{"compound": "methylated amorphous SiO₂ as a model for SiOCH, with 2.8 Si–CH₃ nm⁻² and 1.4 OH nm⁻²", "system": "reaction O-[C10H23Si]* + Ru(EtCp)2 → O-Ru(EtCp)* + [C10H23Si]EtCp (Ru(EtCp)2 = bis(ethylcyclopentadienyl)ruthenium) at a full inhibitor layer of (dimethylamino)dimethyl(octyl)silane (bound by SiMe2(nOct)(NMe2) + H* → SiC10H23* + C2H7N; 0.7 per nm²), 1.45 nm² cell", "method": "r2SCAN+rVV10", "remark": "not checked against measurements; one patch of a glass that a learned potential made; the slab may have a lower form", "energy change of reaction from isolated reactants to adsorbed products [eV]": 2.95, "reaction energy to the fully separated products, referenced to the separated reactants [eV]": 3.83}